Simulation summary

indium monotelluride (InTe), ultrathin sheet, bilayer, parallel stacking, Te over Te
functional: PBE+D3
E$_{vac}$ − E$_{VBM}$: 5.18 eV

WSSe, ultrathin sheet
functional: PBE+D3(BJ)
remark: doubtful
E$_{vac}$ − E$_{VBM}$: 5.77 eV

ordered GaSe$_{0.5}$S$_{0.5}$, ultrathin sheet, 2L, θ = 180°, S atop Ga
functional: r2SCAN+rVV10
remark: doubtful
E$_{vac}$ − E$_{VBM}$: 5.78 eV

SnSb$_2$Te$_4$, ultrathin sheet, two monolayers stacked with a 180° twist, tellurium above tellurium
functional: rVV10
E$_{vac}$ − E$_{VBM}$: 5.01 eV

boron nitride (BN), ultrathin sheet, bilayer, parallel stacking, N over B
functional: PBE+D2
remark: doubtful
E$_{vac}$ − E$_{VBM}$: 5.69 eV

gallium(II) selenide (GaSe), ultrathin sheet, bilayer, parallel stacking, Se over Se
functional: PBE+D3(BJ)
E$_{vac}$ − E$_{VBM}$: 5.57 eV

ZrSSe, sheet
functional: HSE06@PBE
E$_{vac}$ − E$_{VBM}$: 6.26 eV

InGaSSe, ultrathin sheet
functional: LDA
remark: doubtful
E$_{vac}$ − E$_{VBM}$: 5.93 eV